Compound; Case; Method; Rh-C bond length in the transition state (breaking bond) [Å]; Magnitude of the imaginary vibrational wavenumber at the saddle point, slab kept rigid [1/cm]; q_Bader(ads) at the TS [e]; Zero-point energy correction to the forward activation energy [eV]
reaction Rh(CH2CHCHCH2)(Cp)* → Rh(CH2CHCHCH2)* + (Cp)* on Rh(111) precovered with 5.7 NH per nm²; 1.57 nm² cell; rev-vdW-DF2; 2.27; 95; -0.21; -0.02